Computed values

compound & space group & functional & p-type pinning energy E$_{pin}$(p) − E$_{VBM}$(G₀W₀) [eV] & n-type pinning energy below the G0W0 conduction band minimum [eV] \\
\hline
Mg$_{2}$Sn$_{3}$O$_{8}$ & P6$_{3}$mc & r2SCAN for the defects, against the other code's G0W0 band edges & 2.69 & -0.13 \\
Ca2MgO3 & P-3m1 & r2SCAN for the defects, against the other code's G0W0 band edges & 0.90 & 1.06 \\
Th2S3-type Ti$_{2}$O$_{3}$ & Pnma & r2SCAN for the defects, against the other code's G0W0 band edges & -1.24 & -0.97 \\
SrGeO$_{3}$ & Pm-3m & r2SCAN for the defects, against the other code's G0W0 band edges & 1.40 & -1.56 \\
Ba$_{2}$MgMoO$_{6}$ & Fm-3m & r2SCAN+rVV10 for the defects, against the other code's G0W0 band edges & 1.17 & -0.57 \\
ZrNbO$_{4}$F & P222$_{1}$ & r2SCAN+rVV10 for the defects, against the other code's G0W0 band edges & 2.66 & 1.50 \\
NaCl-type SrO & - & r2SCAN for the defects, against the other code's G0W0 band edges & 0.75 & -0.09 \\
BaMgO$_{2}$ & P3$_{1}$21 & r2SCAN for the defects, against the other code's G0W0 band edges & 1.07 & -0.01 \\
zircon-type NbBO$_{4}$ & - & r2SCAN for the defects, against the other code's G0W0 band edges & 1.14 & -0.77 \\